With DFT-LDA, we obtain for SnGeS2 (Pmc21) a volume per atom of 21 A^3/atom.
Calculations on hcp rhodium(10-11) (P63/mmc, hexagonal) (t_film = 8.2 Å) with GGA-PBE yield a theoretical band gap of 0.0 eV. Experiment gives bulk Rh (phase not stated) a band gap of 0 eV (a metal, no gap).
With MACE-MPA-0 (machine-learned potential), we obtain for the (10-10) surface plane of hexagonal aluminum indium oxide (AlInO3) (P63/mmc, hexagonal) (t_film = 5.7 Å) a surface energy σ of 0.8 J/m^2.
With rev-vdW-DF2, we obtain for a 2D slab of tetragonal Sn3GeO4 (I4mm, tetragonal) (1L nanosheet) (remark: doubtful) a harmonic average of the effective mass of holes over crystal directions of 6.329 m_e.
Calculations on the (11-20) surface plane of rhombohedral gallium aluminum oxide (GaAlO3) (R3m, rhombohedral) (t_film = 7.7 Å) with TPSS (remark: doubtful: it includes the strain energy of another functional's geometry) yield a surface energy σ of 1.4 J/m^2.
With r²SCAN, we obtain for B substituting for C (next to 6 W) in W2MoC3 (P-6m2) (1 in 12) a ΔE_sub of 0.8 eV.
With revTPSS, we obtain for shandite-type Ni3Sn2S2 (remark: doubtful) an electronic DOS in a window of about ±0.4 eV centered on the Fermi energy of 0.460 states/eV per atom.
Calculations on a sheet of Zr2TiSnN4Cl4 (Fmm2) (3 layers) with HSE (remark: doubtful) yield an electron affinity (EA) of 4.9 eV.
Calculations on rhombohedral MgPbSSe (R3m, rhombohedral) with SevenNet-0 (machine-learned potential) yield a C44 of 29.24 GPa.
Calculations on MgP2O6 (C2/m) with r²SCAN yield a volume per atom of 11 A^3/atom.
With AM05, we obtain for orthorhombic ZrGe2SiO8 (Pmmm, orthorhombic) a formation energy from the elements of -2.2 eV/atom.
With WC, we obtain for rock-salt titanium carbide an electronic DOS in a window of about ±0.4 eV centered on the Fermi energy of 0.161 states/eV per atom.
With GGA-PBEsol, we obtain for the (110) surface of Fe2CoNi (Pmmm) (4.0 Å film) a surface energy σ of 2.4 J/m^2.
Calculations on monoclinic zinc tungstate(001) (t_film = 9.8 Å) with GGA-PBEsol yield an average nearest-neighbor distance of 1.846 Å, a film thickness (nucleus to nucleus) of 9.299 Å and a closest atom–atom distance of 1.787 Å.
Calculations on neutral tellurium on the zinc site (Te_Zn) in zinc telluride (Te-rich environment, 32 atoms per supercell) with r²SCAN yield a formation enthalpy of 1.9 eV.
With r²SCAN, we obtain for neutral interstitial germanium (Ge_i) in monoclinic Pd2Ni2GeSi3 (Pm, monoclinic) (pure-element reservoirs, 32-atom supercell) a formation enthalpy of 3.0 eV.
With PET-OMat-S (machine-learned potential), we obtain for the (010) surface of Nb2AsP (Imm2) (6.8 Å film) a surface energy σ of 2.3 J/m^2.
Calculations on the (11-20) surface of α-Mg3Bi2 (P-3m1) (4.7 Å film) with revPBE+D3(BJ) yield a VBM depth below vacuum of 4.3 eV.
With GGA-PBEsol, we obtain for neutral vanadium on the yttrium site in wakefieldite (yttrium orthovanadate) (pure-element reservoirs, 36-atom supercell) a formation enthalpy of 6.1 eV.
With GGA-PBE, we obtain for the neutral rhodium vacancy (V_Rh) (site 2 of 2) in hexagonal rhodium lead germanide (Rh6PbGe) (P-6m2, hexagonal) (24-atom simulation cell) an electronic DOS in a window of about ±0.4 eV centered on the Fermi energy of 1.027 states/eV per atom.
With HSE, we obtain for a 2D slab of monoclinic arsenic triselenide (P21/c, monoclinic) (1L nanosheet) an electron affinity (EA) of 3.5 eV.
With HSE06@PBE, we obtain for rhombohedral K2ClBr (R-3m, rhombohedral) a theoretical band gap of 6.0 eV.
With DFT-LDA, we obtain for the (10-10) surface of SmTe (P63/mmc) (7.6 Å film) a workfunction of 3.9 eV.
With GGA-PBE, we obtain for a lead substitutional on indium (Pb_In) (site 1 of 4) in triclinic In2GaAlAs2P2 (P1, triclinic) (1 of 8 replaced) (remark: doubtful: it includes the strain energy of another functional's geometry) a ΔE_sub of 1.4 eV.
Calculations on cubic manganese diselenide(001) (Pa-3, cubic) (t_film = 11.6 Å) with DFT-LDA (remark: not the ground state) yield a theoretical band gap of 0.0 eV.
Calculations on the (001) surface of RuNiSi2 (P21) (13.7 Å film) with GGA-PBEsol yield a surface energy σ of 2.1 J/m^2.
With HSE06@PBE, we obtain for orthorhombic indium monosulfide(001) (Pnnm, orthorhombic) (t_film = 5.9 Å) an electron affinity (EA) of 4.6 eV.
With r2SCAN+D3(BJ), we obtain for a 2D slab of monoclinic aluminum monoselenide (C2/m, monoclinic) (2 monolayers) a VBM depth below vacuum of 5.2 eV.
Calculations on Sb2Se3 (Pnma) with PET-OMAD-S+D3(BJ) (machine-learned potential) yield a formation energy from the elements of -0.3 eV/atom. In experiments on it, the formation enthalpy is -127.7 kJ/mol (298 K).
Calculations on monoclinic indium gallium aluminum arsenide (In2Ga2AlAs5) (Cm, monoclinic) with r²SCAN yield an electron effective mass m* of 0.05 m_e.
Calculations on monoclinic K4Na4SiGe3As8 (C2, monoclinic) with GGA-PBEsol yield a harmonic average of the effective mass of holes over crystal directions of 1.454 m_e.
With GGA-PBE, we obtain for the neutral cobalt vacancy (V_Co) in rhombohedral cobalt zinc oxide (CoZnO3) (R-3, rhombohedral) (40-atom simulation cell) a theoretical energy gap between occupied and unoccupied states of 0.000 eV.